Simulation summary

[rev-vdW-DF2] Rh(cyclo[C(CHCH3)CHCHCHCH])* on Rh(211): shortest bond from adsorbate Rh to surface Rh = 2.55 Å, shortest bond from adsorbate C to surface Rh = 2.14 Å, Rh-C bond length within the adsorbate = 2.05 Å, longest C-C bond length within the adsorbate = 1.52 Å